First-principles data

| crystal | symmetry | method | ionization energy [eV] |
|---|---|---|---|
| (102)-oriented ordered Mg0.75Zn0.25Se surface | I-42m | r2SCAN+rVV10 | 6.35 |